DFT results

When a P substitutional on N (P$_{N}$) (site 1 of 4) in HfTi$_{5}$N$_{4}$O$_{6}$ (Cm) (substituted fraction x = 1/12) is calculated with HSE06 hybrid DFT (remark: doubtful: it includes the strain energy of another functional's geometry), the substitution energy is 3.02 eV.
When P substituting for O (next to 1 Ni and 2 W) in NiWO4 (P2/c) (1 in 16) is calculated with r2SCAN+rVV10 (remark: not the ground state; doubtful: it includes the strain energy of another functional's geometry), the substitution energy is 5.61 eV.
When Ta substituting for Ca (site 3 of 3) in SrCa3Cu4 (P3m1) (1 in 12) is calculated with r2SCAN+D3(BJ)-ATM (remark: doubtful), the substitution energy is 2.92 eV.
When an In substitutional on Zn (In$_{Zn}$) in HfPd$_{9}$Zn$_{2}$ (P4/mmm) (substituted fraction x = 1/4) is calculated with r2SCAN meta-GGA, the substitution energy is -0.64 eV.
We ran r2SCAN+D3(BJ) on an Ag substitutional on Ir (Ag$_{Ir}$) in Ta$_{2}$NbIr (P4$_{2}$/mmc) (substituted fraction x = 1/8) and found that its substitution energy is 3.10 eV.
When Cl substituting for O (site 3 of 3) in Y2V2O7 (C2/m) (1 in 21) is calculated with r2SCAN meta-GGA (remark: doubtful: the cells may differ in a second way, such as a distortion that only some of them made, so their differences needn't come from the stated change), the substitution energy is 2.37 eV.
When a Lu substitutional on Ba (Lu$_{Ba}$) in Ba$_{2}$LaNbO$_{6}$ (C2/m) (substituted fraction x = 1/6) is calculated with HSE06 hybrid DFT, the substitution energy is 1.22 eV.
We ran r2SCAN+SOC on Ta substituting for Ti in TiWCoPt (Pmmm) (1 in 8) (remark: doubtful: it includes the strain energy of another functional's geometry) and found that its substitution energy is 0.27 eV.
When a W substitutional on vanadium (W$_{V}$) (site 1 of 5) in V$_{11}$Ru (C2/m) (substituted fraction x = 1/22) is calculated with SevenNet-l3i5 (machine-learned potential), the substitution energy is -0.23 eV.
When an Au substitutional on Pt (Au$_{Pt}$) in PtCu$_{6}$ (R$\bar{3}$m) (substituted fraction x = 1/4) is calculated with SG4 (remark: doubtful: it includes the strain energy of another functional's geometry), the substitution energy is 0.39 eV.
When a Ti substitutional on Hf (Ti$_{Hf}$) in HfTaN$_{2}$ (P$\bar{3}$m1) (substituted fraction x = 1/9) is calculated with SOGGA, the substitution energy is -0.24 eV.
When a Cd substitutional on Ni (Cd$_{Ni}$) in trinickel silicide (Pm$\bar{3}$m) (substituted fraction x = 1/24) is calculated with AM05 (remark: doubtful: it includes the strain energy of another functional's geometry), the substitution energy is 2.17 eV.